First-principles data

Q: What does transition-state theory on r2SCAN+rVV10 give for methylsilane adsorbed on amorphous SiO2 with 4.1 OH per nm² (1.45 nm² cell) (remark: not checked against measurements; one patch of a glass that a learned potential made; the slab has a lower form)?
A: The Arrhenius activation energy of molecular desorption (250 °C) is 0.37 eV, the log10 of the prefactor of molecular desorption in s⁻¹ (250 °C) is 15.0, the log10 of the rate constant of molecular desorption in s⁻¹ (150 °C) is 10.5, the log10 of the rate constant of molecular desorption in s⁻¹ (250 °C) is 11.4, the log10 of the rate constant of molecular desorption in s⁻¹ (350 °C) is 11.9 and the log10 of the rate constant of molecular desorption in s⁻¹ (450 °C) is 12.3.